Calculated properties

Q: What does r2SCAN meta-GGA give for a H_i center in Co5Si (P4/mmm)?
A: The H binding energy (one added atom) is 0.16 eV, the change in cell volume induced by one extra hydrogen atom is 0.6 Å^3, the M_tot(host cell + one H atom) − M_tot(host cell) is -1.5 μ_B and the loss of net moment upon insertion of a single hydrogen atom is 1.50 μ_B.

Task: estimate the r2SCAN meta-GGA result for a H_i center in Ni15OsIr2Zn2 (R-3m).
Answer: H binding energy (one added atom) -0.07 eV, change in cell volume induced by one extra hydrogen atom 1.5 Å^3, M_tot(host cell + one H atom) − M_tot(host cell) -1.13 μ_B and loss of net moment upon insertion of a single hydrogen atom 1.13 μ_B

Task: estimate the r2SCAN meta-GGA result for a H_i center in ordered Ta0.8Nb0.2C (I4/m).
Answer: H binding energy (one added atom) -2.00 eV, change in cell volume induced by one extra hydrogen atom 3.5 Å^3 and M_tot(host cell + one H atom) − M_tot(host cell) 0.00 μ_B

Q: What does r2SCAN meta-GGA give for interstitial H in Y6Ni23 (Fm-3m)?
A: The H binding energy (one added atom) is 1.15 eV, the change in cell volume induced by one extra hydrogen atom is -2.3 Å^3 and the M_tot(host cell + one H atom) − M_tot(host cell) is -0.99 μ_B.

Q: What does r2SCAN meta-GGA give for a H_i center in Y6Ni16Si7 (Fm-3m)?
A: The H binding energy (one added atom) is 1.34 eV, the change in cell volume induced by one extra hydrogen atom is -1.0 Å^3 and the M_tot(host cell + one H atom) − M_tot(host cell) is 0.00 μ_B.

Q: What does r2SCAN meta-GGA give for a H_i center in TiCoAs (P-62m)?
A: The H binding energy (one added atom) is -0.65 eV, the change in cell volume induced by one extra hydrogen atom is 2.8 Å^3 and the M_tot(host cell + one H atom) − M_tot(host cell) is 0.46 μ_B.

Q: What does r2SCAN meta-GGA give for a H_i center in Na11Zr24N36 (P-31m)?
A: The H binding energy (one added atom) is 1.83 eV, the change in cell volume induced by one extra hydrogen atom is -0.7 Å^3 and the M_tot(host cell + one H atom) − M_tot(host cell) is 0.00 μ_B.

Q: What does r2SCAN+rVV10 give for a H_i center in PdPtAs4 (P2_1/c)?
A: The H binding energy (one added atom) is -1.10 eV, the change in cell volume induced by one extra hydrogen atom is 8.8 Å^3 and the M_tot(host cell + one H atom) − M_tot(host cell) is 0.00 μ_B.

Task: estimate the r2SCAN meta-GGA result for interstitial H in PtIn2 (Fm-3m).
Answer: H binding energy (one added atom) -0.54 eV, change in cell volume induced by one extra hydrogen atom 4.3 Å^3 and M_tot(host cell + one H atom) − M_tot(host cell) 0.00 μ_B

Task: estimate the r2SCAN meta-GGA result for a H_i center in half-Heusler LiGaSn (F-43m) (remark: in a cell of 12 atoms).
Answer: H binding energy (one added atom) -1.27 eV and change in cell volume induced by one extra hydrogen atom 8.0 Å^3

Task: estimate the r2SCAN meta-GGA result for a H_i center in CoBe (Pm-3m).
Answer: H binding energy (one added atom) -0.20 eV, change in cell volume induced by one extra hydrogen atom 2.3 Å^3 and M_tot(host cell + one H atom) − M_tot(host cell) -1.4 μ_B

Task: estimate the r2SCAN meta-GGA result for a H_i center in La4Os12Ir3As49 (R3) (remark: may include the filling of a band).
Answer: H binding energy (one added atom) -1.15 eV

Q: What does r2SCAN meta-GGA give for a H_i center in Tc9Al8Ge10 (Cm)?
A: The H binding energy (one added atom) is -1.11 eV, the change in cell volume induced by one extra hydrogen atom is 3.8 Å^3 and the M_tot(host cell + one H atom) − M_tot(host cell) is 0.00 μ_B.

Q: What does r2SCAN meta-GGA give for a H_i center in CoNi2 (Immm) (remark: in a cell of 15 atoms)?
A: The H binding energy (one added atom) is -0.24 eV and the change in cell volume induced by one extra hydrogen atom is 2.4 Å^3.

Task: estimate the r2SCAN meta-GGA result for a H_i center in MnSc3Zr4N8 (C222).
Answer: H binding energy (one added atom) -1.50 eV, change in cell volume induced by one extra hydrogen atom 3.4 Å^3 and M_tot(host cell + one H atom) − M_tot(host cell) 0.12 μ_B

Task: estimate the r2SCAN meta-GGA result for a H_i center in Mg15Si (P-6m2).
Answer: H binding energy (one added atom) -0.09 eV, change in cell volume induced by one extra hydrogen atom 3.0 Å^3 and M_tot(host cell + one H atom) − M_tot(host cell) 0.00 μ_B

Task: estimate the r2SCAN meta-GGA result for a H_i center in MgHfAs2 (I4_1/amd).
Answer: H binding energy (one added atom) -1.07 eV, change in cell volume induced by one extra hydrogen atom 1.4 Å^3 and M_tot(host cell + one H atom) − M_tot(host cell) 0.00 μ_B

Task: estimate the r2SCAN meta-GGA result for a H_i center in Sc2InGe2 (P4/mbm).
Answer: H binding energy (one added atom) -0.46 eV, change in cell volume induced by one extra hydrogen atom 4.0 Å^3 and M_tot(host cell + one H atom) − M_tot(host cell) 0.00 μ_B

Q: What does r2SCAN meta-GGA give for a H_i center in Co12Zn4N3 (Im-3m)?
A: The H binding energy (one added atom) is -0.17 eV, the change in cell volume induced by one extra hydrogen atom is 1.5 Å^3, the M_tot(host cell + one H atom) − M_tot(host cell) is -3.4 μ_B and the loss of net moment upon insertion of a single hydrogen atom is 3.40 μ_B.

Task: estimate the r2SCAN meta-GGA result for a H_i center in MgGaAlSnN4 (I-4) (remark: may include the filling of a band).
Answer: H binding energy (one added atom) -1.86 eV

Task: estimate the r2SCAN meta-GGA result for a H_i center in ordered Fe3Sn0.5Si0.5 (P4/mmm) (remark: in a cell of 16 atoms).
Answer: H binding energy (one added atom) -0.53 eV and change in cell volume induced by one extra hydrogen atom 2.3 Å^3

Task: estimate the r2SCAN meta-GGA result for a H_i center in Ni3GaSn2 (P6/mmm).
Answer: H binding energy (one added atom) -0.29 eV, change in cell volume induced by one extra hydrogen atom 0.4 Å^3 and M_tot(host cell + one H atom) − M_tot(host cell) 0.00 μ_B

Task: estimate the r2SCAN meta-GGA result for a H_i center in MgCuAs (F-43m).
Answer: H binding energy (one added atom) -1.57 eV, change in cell volume induced by one extra hydrogen atom 9.5 Å^3 and M_tot(host cell + one H atom) − M_tot(host cell) 0.00 μ_B

Task: estimate the r2SCAN meta-GGA result for a H_i center in Fe9Sn7 (R-3m) (remark: in a cell of 16 atoms).
Answer: H binding energy (one added atom) -0.10 eV and change in cell volume induced by one extra hydrogen atom 1.5 Å^3